At the DFT (r2SCAN) level, an O atom (bonded to 2 In and 1 Ga; 3.66 Å from the defect) at interstitial H (charge +1; as a hydroxyl; nearest metals Ga at 2.4 Å, Ga at 2.4 Å, Ga at 3.0 Å, Ga at 3.1 Å and In at 3.4 Å) in amorphous indium gallium oxide with an atomic In:Ga ratio of 1:2 (remark: not checked against measurements; a learned potential made the glass; without the cell's charged background, about 0.2 eV higher per unit of positive charge; with the core hole its sign may differ) shows an initial-state chemical shift of the O 1s binding energy from its mean in the defect-free film of -0.37 eV and an initial-state ΔBE(O 1s) vs. the same atom without the defect of 0.10 eV.
According to r²SCAN+rVV10//rev-vdW-DF2, the Al(N(CH3)2)2(acac) adsorbate on the (Al,Ru)-terminated RuAl(110) slab (acac: acetylacetonate) (remark: the same calculation in rev-vdW-DF2 missed its lab check on binding energies; the slab's lower magnetic state isn't used) has a harmonic Gibbs free energy of adsorption at 10 Pa and 200 °C of -1.56 eV, a harmonic Gibbs free energy of adsorption at 10 Pa and 300 °C of -1.19 eV and a harmonic Gibbs free energy of adsorption at 10 Pa and 400 °C of -0.81 eV.
At the DFT (r2SCAN) level, an O atom (bonded to 2 Ga and 1 Zn; 2.80 Å from the defect) at an O vacancy (charge +2; the missing O was bonded to 2 Ga and 1 Zn; nearest metals Ga at 1.6 Å, Ga at 2.4 Å, Zn at 2.8 Å, Ga at 3.4 Å and Ga at 3.6 Å) in amorphous gallium zinc oxide with an atomic Ga:Zn ratio of 5:1 (remark: not checked against measurements; a learned potential made the glass; without the cell's charged background, about 0.2 eV higher per unit of positive charge; with the core hole its sign may differ) shows an initial-state chemical shift of the O 1s binding energy from its mean in the defect-free film of 0.10 eV and an initial-state ΔBE(O 1s) vs. the same atom without the defect of 0.14 eV.
According to r²SCAN on r²SCAN+rVV10 geometries, a C atom (in C6H16HfN2O; bonded to 2 H, N and C; one of 2 alike) of the adsorbed product of the step O-Hf(NEtMe)3* + O → O-HfO(NEtMe)2* + NEtMe (earlier: Hf(NEtMe)4 binds at O-H and loses NEtMe as HNEtMe) on (101)-oriented α-cristobalite SiO2 with a single-silanol surface concentration of 4.9 × 10¹⁴ cm⁻² (coverage 0.61 per nm²) (remark: the product may have lower forms) has a Bader atomic charge q(C) in the electronic ground state of 0.38 e, a C Bader charge (core-hole state, incl. hole charge) of -0.72 e, a Bader electrons gained by the adsorbate upon core-hole creation (overestimates the charge transfer) of 0.10 and a max–min spread in initial-state C 1s chemical shifts among like atoms of 0.16 eV.
According to hybrid DFT (HSE06), La on Zr's site next to La on Zr's site in HfZrO4 [Pc] (polar orthorhombic phase, Hf and Zr in alternate (001) planes, charge -1, spin 1/2, about C1 symmetry, nucleus: O with 2 Hf at 2.08 to 2.13 Å and 2 La at 2.30 to 2.39 Å, 4.59 Å from the atom with the most spin) (remark: this charge is never the stable one) has a p-orbital spin population in the atom's PAW sphere of 0.016 electrons.
According to r²SCAN+rVV10//rev-vdW-DF2, the elementary step CHOH* → CH* + OH* on HfN(100) with mixed Hf/N termination (remark: not checked against measurements) has an energy of reaction with all species adsorbed separately of -1.74 eV.
According to DD-PBE0 on HSE06 geometries, Pt on Si's site next to Se on Si's site in diamond cubic Si [Fd-3m] (charge +1, spin 1/2, about C1 symmetry, nucleus: Si with 4 Si at 2.35 to 2.36 Å, 5.93 Å from the atom with the most spin) (remark: sensitive to the k-mesh; the isotropic part lacks core polarization) has an A_iso(²⁹Si) of -27.8 MHz and a silicon-29 dipolar hyperfine coupling constant (A∥ − A_iso)/2 of -4.58 MHz.
According to RPBE on r²SCAN geometries, a Li dopant on an Os site in OsAl [#221] (remark: not checked against measurements) has a heat of solution of lithium (references: bulk Li and bulk Os) of 0.32 eV.
At the PBEsol on r²SCAN geometries level, Fe in solid solution in RhAl (rhodium aluminide) [#221] (rich limits set by the pure elements or spontaneous vacancies, ignoring other compounds) (remark: the same calculation in r2SCAN missed its lab check; this route is in doubt) shows an equilibrium activation energy Q for diffusion via Rh vacancies in the Rh-rich limit, measured from its lowest-energy site of 7.28 eV and a Q (V_Rh mechanism, equilibrium, Al-rich, from the most stable site) of 3.99 eV.
According to ωB97X-D3(BJ), the entrance-channel complex of the gas-phase ZrCl4 + CH3SH → Zr(CH3S)Cl3 + HCl protolysis (singlet) has a r_H–Cl (bond formed during the reaction) of 3.31 Å and a MBO(H–Cl) for the bond formed during the reaction of 0.00.
According to r²SCAN with a full core hole, an O atom (neighbours Ga at 1.93 Å (which has 5 O), Ga at 1.99 Å (5 O), In at 2.26 Å (6 O), In at 2.27 Å (6 O); 1.67 Å from the defect) at an O vacancy (charge +2; the missing O was bonded to 3 Ga; nearest metals Ga at 1.6 Å, Ga at 2.1 Å, Ga at 2.7 Å, Ga at 2.7 Å and In at 3.2 Å) in amorphous InGaZnO4 (cooled at 3 K/ps) (remark: such values missed their lab check; a learned potential made the glass; includes a lasting rearrangement of the glass) has an O K-edge NEXAFS onset shift referenced to the same atom without the defect of 0.29 eV and an O K-edge XAS centroid shift vs. the same atom in the defect-free structure of 0.20 eV.
According to DFT-PBEsol, the Zr-vacancy pair (Zr(B)–V(B)) in zinc-blende boron monoarsenide (in the lowest form on its migration path) (remark: a rival form or path lies close; not checked against measurements) has a relaxation volume at charge -2, Fermi level at the top of the valence band of 14.5 Å^3 and a relaxation volume (charge state -2, electron reservoir at the CBM) of 16.7 Å^3.
According to r²SCAN+rVV10 on rescaled PBEsol geometries, the close-packed A-type ledge, whose riser is a square microfacet, on the (111) face (titanium termination) of TiN (titanium(III) nitride) [#225] (unreconstructed, one layer high, from the vicinal (112) surface with terraces 6.9 Å wide, lowest-energy edge termination in PBEsol at midway chemical potentials, whose least coordinated atom is N with 3 neighbours, with 1.3 more N atoms per period than the crystal and its terraces would have) (remark: run without spin, though a magnetic state lies lower; such dipoles came out smaller than the few measured ones) has a step dipole moment per repeat unit (positive when it reduces the work function) of 0.505 D.
According to DFT (r2SCAN), an O atom (bonded to 1 In and 3 Ga; 3.59 Å from the defect) at an O vacancy (charge +2; the missing O was bonded to 2 In and 2 Ga; nearest metals Ga at 1.7 Å, Ga at 2.2 Å, In at 2.5 Å, In at 2.9 Å and Ga at 3.1 Å) in amorphous In-Ga oxide (In:Ga = 1:5) (remark: such values missed their lab check; a learned potential made the glass; includes a lasting rearrangement of the glass) has a nuclear quadrupole coupling constant C_Q of ¹⁷O of 4.21 MHz and an electric-field-gradient (EFG) asymmetry η of 0.23.
At the rev-vdW-DF2 level, the dissociation of adsorbed CH3OH into adsorbed CH2OH and H on C2H5-precovered Ru(0001) (5.9 C2H5 per nm²) (1.02 nm² cell) (remark: the barrier may be too high, as the path starts above the reactants' lowest state) shows a carbon-hydrogen distance in the activated complex (bond being broken) of 1.59 Å, a magnitude of the TS imaginary frequency with the slab atoms held fixed of 815 1/cm, a net atomic Bader charges summed over the adsorbate in the transition state of -0.18 e and a ZPE difference between transition state and initial state of -0.16 eV.
At the DD-PBE0 on HSE06 geometries level, the Be-Mg pair (Be(Al)–Mg(Al)) in AlN (aluminium nitride) (charge 0, spin 1, about C1 symmetry, nucleus: Al with 4 N at 1.87 to 1.90 Å, 1.89 Å from the atom with the most spin) (remark: the isotropic part lacks core polarization) shows an a_iso(²⁷Al) of -13.7 MHz and a ²⁷Al anisotropic hyperfine constant b (A∥ = a + 2b) of 0.55 MHz.
According to PBE0-D3(BJ)/SMD//B3LYP-D4, the aqueous cleavage of the Si-N bond of Si(NH2)2F-N(SiH3)2 (a cluster model of silicon nitride) by water (helped by NH3) (3 further explicit waters, etchant at 1 mol/L, associative path) (remark: this method missed its lab check) has a free energy of the product complex with respect to the isolated reactants at 25 °C of -39.6 kJ/mol.
According to DFT (r2SCAN), an O vacancy with added H and F near the interface of amorphous Al2O3 on β-Ga2O3(-201) (1.1 Å into the amorphous Al2O3 from interface 1) (remark: one site in one model; its depth differs with its charge; this method missed its lab check) has a length of the O-H bond, charge +2 of 0.974 Å, a harmonic O-H stretching-mode wavenumber (q = +2) of 3586 1/cm, an anharmonic O–H stretching frequency, charge state +2 of 3393 1/cm, a harmonic ν̃(O–D) for defect charge +2 of 2610 1/cm and an anharmonic O-D stretching frequency, charge state +2 of 2508 1/cm.
According to LC-ωPBE-D3(BJ)/SMD//B3LYP-D4, the aqueous cleavage of the Si-C bond of Si(OH)3-CH3 (a cluster model of a low-k organosilicate) by water (2 further explicit waters, in pure water, direct path with no adduct) (remark: this method missed its lab check; the change with temperature is unreliable) has a log10 of the per-bond transition state theory rate in s⁻¹ at 80 °C in pure H2O of -20.7 and a log10 of the per-bond transition state theory rate in s⁻¹ at 160 °C in pure H2O of -16.4.
At the HSE06 on r²SCAN geometries level, an O atom (bonded to 3 In; 3.58 Å from the defect) at interstitial H (charge -1; as a hydroxyl; nearest metals In at 2.6 Å, In at 2.7 Å, In at 2.7 Å, In at 2.8 Å and In at 2.9 Å) in amorphous In2O3 (remark: such values missed their lab check; a learned potential made the glass; it may ionize in a larger cell; metals trap two of the electrons, and in HSE06 such forms are almost never as stable as charge +1; includes a lasting rearrangement of the glass) shows a nuclear quadrupole coupling constant C_Q of ¹⁷O of 5.64 MHz.
According to HSE06-D3(BJ)//r²SCAN+rVV10, the reaction Al* + 3 F* + CH4(g) → Al vacancy + AlF2(CH3)(g) + HF(g) at a top Al atom (originally bonded to 6 F) on α-AlF3(01-12) at its sixfold site (1.92 nm² cell) (remark: r2SCAN+rVV10 missed its lab check on which materials etch) has a net reaction energy per atom removed of 6.93 eV.
According to ωB97M(2) with measured sublimation enthalpies, the reaction Al(C2H5)3(g) + 1/2 [Cu(Me-amd)]2(g) → Cu(s) + Al(Me-amd)(C2H5)2(g) + C2H4(g) + 1/2 H2(g) (Me-amd: N,N'-dimethylacetamidinate) (remark: the same calculation in ωB97M-V missed its lab check) has a ΔH_rxn(298 K) of -0.91 eV.
At the HSE06 on r²SCAN geometries level, an In atom (bonded to 6 O; 3.94 Å from the defect) at interstitial H (charge -1; as a hydroxyl; nearest metals In at 2.3 Å, In at 2.4 Å, In at 2.7 Å, In at 2.9 Å and In at 2.9 Å) in amorphous In-Ga oxide (In:Ga = 3:1) (remark: such values missed their lab check, which had only other elements; a learned potential made the glass; metals trap two of the electrons, and in HSE06 such forms are almost never as stable as charge +1) shows a nuclear quadrupole interaction constant C_Q(¹¹⁵In) of -307 MHz.
According to r²SCAN + T-matrix, a Fe interstitial defect in ZnSe (zinc monoselenide) (charge +1, 3 unpaired electrons) (remark: not checked against measurements; the defect's scattering is probably a little low; a charged defect's resonance can depend on the cell's size; leaves out scattering by the defect's spin or reorientation) has a f_res,min from the phonon scattering phase shifts, sharp or broad resonance of 3.0 THz.